Simulation summary

With RPBE, we obtain for the MgCuZn(211) surface (Imma) (remark: on (211), next to Cu) a RPBE energy barrier for dissociative chemisorption of H$_2$(g) of 0.64 eV and a H$_2$ dissociation TS energy (RPBE) of 0.64 eV.
Calculations on the In$_4$Sb$_3$Se(102) surface (I$\bar{4}$2m) with r2SCAN+rVV10 yield a vacuum work function of 4.05 eV.
With DFT (r2SCAN), we obtain for LiCu$_3$ (I4/mmm) a formation enthalpy of 0.00 eV per atom.
Calculations on Ni$_2$MnGa (P4/mmm) with DFT (r2SCAN) yield a density of 8.34 g cm⁻³, an E$_{hull}$ (compound itself excluded from the hull) of 26 meV/atom, a cohesive energy per atom of 4.21 eV per atom and a N(E$_F$) of 0.31 per eV per atom. As measured, Ni2MnGa (L2_1, Fm-3m) has a density of 8.22 g/cm³ (single crystal, X-ray density from cell with a = 5.805 A, X-ray diffraction).
With DFT (r2SCAN), we obtain for La$_2$Ni$_4$GeSb$_3$ (P4mm) a formation enthalpy of -0.69 eV per atom.
With r2SCAN+rVV10, we obtain for arsenopyrite-type iridium pernitride a density of 13.39 g cm⁻³, an E$_{hull}$ (compound itself excluded from the hull) of 256 meV/atom and a cohesive energy per atom of 5.47 eV per atom.
With DFT (r2SCAN), we obtain for Y$_5$Pt$_2$Bi (I4/mcm) a cell volume per atom of 26.2 Å³/atom.
With r2SCAN+rVV10, we obtain for MgGe$_2$Te$_4$ (R$\bar{3}$m) (spin polarisation off) a cell volume per atom of 27.4 Å³/atom.
With HSE06+D3, we obtain for NaSnP (P6$_3$mc) a formation enthalpy of -0.38 eV per atom.
Calculations on Mn$_3$Ni$_2$RhP$_3$ (Amm2) with DFT (r2SCAN) yield a density of 7.09 g cm⁻³, an E$_{hull}$ (compound itself excluded from the hull) of 14 meV/atom, a cohesive energy per atom of 4.51 eV per atom and a N(E$_F$) of 0.34 per eV per atom.
Calculations on the YSc$_3$O$_6$(30$\bar{1}$) surface (P2$_1$/m) with band alignment in G0W0 (on r2SCAN's bands) yield an E$_{vac}$ − E$_{VBM}$ at the G0W0 level of 7.80 eV and an electron affinity χ of the lowest-energy surface from G_0W_0 of 2.91 eV.
Calculations on SrBeSbH (P4/nmm) with r2SCAN+rVV10 yield a bulk modulus of 48 GPa.